Computed values

Calculations on Mo [Im-3m] (under equibiaxial tensile strain in the (110) plane, relaxed along the normal) with r²SCAN yield a Mo–Mo distance for the most elongated neighbor pair under 9.4% biaxial strain of 3.449 Å, a Mo–Mo distance for the most elongated neighbor pair under 10% biaxial strain of 3.467 Å, a Mo–Mo distance for the most elongated neighbor pair under 11% biaxial strain of 3.498 Å and a Mo–Mo distance for the most elongated neighbor pair under 12% biaxial strain of 3.530 Å.